| Formula | Symmetry | Case | Method | Isotropically averaged electron mobility μe at 300 K [cm²/(V s)] | Electron mobility μe in the loading direction at T = 300 K [cm²/(V s)] | Mean electron mobility transverse to the applied stress at 300 K [cm²/(V s)] | one-third of the trace of the hole mobility tensor at 300 K [cm²/(V s)] | Hole mobility along the stress direction at 300 K [cm²/(V s)] | μp (⊥ stress, avg., 300 K) [cm²/(V s)] |
|---|---|---|---|---|---|---|---|---|---|
| CdInPSe | R3m | -1.5% uniaxial strain along [0001] | PBEsol on HSE06 bands + spin-orbit coupling | 1885 | 1695 | 1980 | 96.12 | 159.1 | 64.65 |